crystal, case, method, remark, integrated spin density summed over all In sites [electrons], integrated spin density summed over all O sites [electrons], integrated spin density summed over all Zr sites [electrons]
m-zirconium dioxide, "In substitutional on Zr, 0 charge state, S = 1/2, symmetry close to C1", r2SCAN on HSE06 geometries, "a lower, rearranged state exists", 0.00, 1.04, -0.04
c-indium(III) oxide, "vacancy–Zr complex (V_In–Zr_In), net charge -1, electron spin 1/2, host In sites with 6 bonds to O averaging 2.18 Å and 6 averaging 2.19 Å, symmetry close to C1", HSE06, this charge is never the stable one, -0.02, 1.02, 0.00